Simulation summary

Within r2SCAN meta-GGA, monoclinic CuCdGaS3 (No. 8) (+3% biaxial strain in the (001) plane, other dimensions held) is found to have an energy difference ΔE with respect to the unstrained lattice of 17.80 meV/atom and a mean in-plane normal stress in the tension-positive convention of 4.301 GPa.
Within AM05, Na3WO3F3 (R3) (-1.2% uniaxial strain along [0001]) is found to have an energy difference ΔE with respect to the unstrained lattice of 0.323 meV/atom and a uniaxial normal stress (compression negative) of -0.623 GPa.
marcasite-type RuAs2 (Pnnm) (+2% uniaxial strain along [001]) was studied in r2SCAN meta-GGA, where its energy difference ΔE with respect to the unstrained lattice equals 4.473 meV/atom and its uniaxial normal stress (compression negative) equals 4.274 GPa.
tetragonal Y2BiO2 (No. 139) (+4.5% uniaxial strain along [100]) was studied in DFT (PBEsol) (remark: doubtful), where its energy difference ΔE with respect to the unstrained lattice equals 9.862 meV/atom.
CaGe (Cmcm) (-3% biaxial strain in the (001) plane) was studied in MACE-MPA-0 (machine-learned potential), where its energy difference ΔE with respect to the unstrained lattice equals 16.72 meV/atom and its mean in-plane normal stress in the tension-positive convention equals -3.829 GPa.
chalcopyrite ZnSnN2 (I-42d) (+1% biaxial strain in the (001) plane, other dimensions held) was studied in PET-MAD-S 1.6 (machine-learned potential), where its energy difference ΔE with respect to the unstrained lattice equals 2.575 meV/atom and its mean in-plane normal stress in the tension-positive convention equals 2.997 GPa.
Within DFT (PBEsol), CdO (I4/m) (+3.6% uniaxial strain along [100]) is found to have an energy difference ΔE with respect to the unstrained lattice of 3.947 meV/atom and a uniaxial normal stress (compression negative) of 2.042 GPa.
rhombohedral ScGaN2 (No. 166) (+1% uniaxial strain along [0001]) was studied in PET-OMat-S+D3(BJ) (machine-learned potential), where its energy difference ΔE with respect to the unstrained lattice equals 1.152 meV/atom and its uniaxial normal stress (compression negative) equals 3.504 GPa.
kesterite CZTSe (No. 82) (-2% uniaxial strain along [001]) was studied in r2SCAN+D3(BJ), where its energy difference ΔE with respect to the unstrained lattice equals 1.265 meV/atom and its uniaxial normal stress (compression negative) equals -0.872 GPa.
Within r2SCAN meta-GGA, BaAgAuF6 (C2) (+4.5% shear strain between [001] and [010]) is found to have an energy difference ΔE with respect to the unstrained lattice of 0.132 meV/atom and a shear stress τ of 0.060 GPa.
trigonal SrLaAu2P2 (No. 164) (-3.6% uniaxial strain along [11-20], other dimensions held) was studied in PET-OMAD-S (machine-learned potential), where its energy difference ΔE with respect to the unstrained lattice equals 15.55 meV/atom and its uniaxial normal stress (compression negative) equals -6.530 GPa.
Within r2SCAN meta-GGA, orthorhombic SiC (silicon carbide) (No. 44) (+3% biaxial strain in the (001) plane, other dimensions held) is found to have an energy difference ΔE with respect to the unstrained lattice of 32.97 meV/atom and a mean in-plane normal stress in the tension-positive convention of 14.70 GPa.
magnesium aluminate spinel (-2.4% biaxial strain in the (111) plane, other dimensions held) was studied in rigid-ion Morse (force field), where its energy difference ΔE with respect to the unstrained lattice equals 17.93 meV/atom and its mean in-plane normal stress in the tension-positive convention equals -13.44 GPa.
Within PET-OMat-S (machine-learned potential), Zr4Mo4Al3Ga (Amm2) (+2.4% biaxial strain in the (001) plane) is found to have an energy difference ΔE with respect to the unstrained lattice of 16.68 meV/atom and a mean in-plane normal stress in the tension-positive convention of 5.835 GPa.
orthorhombic Hg4Se3S (No. 38) (-4.5% uniaxial strain along [010]) was studied in Stillinger-Weber (force field), where its energy difference ΔE with respect to the unstrained lattice equals 9.955 meV/atom and its uniaxial normal stress (compression negative) equals -2.440 GPa.
Within DFT (PBEsol), tetragonal Zn2GeSiN4 (No. 82) (-3% biaxial strain in the (001) plane) is found to have an energy difference ΔE with respect to the unstrained lattice of 17.20 meV/atom and a mean in-plane normal stress in the tension-positive convention of -8.486 GPa.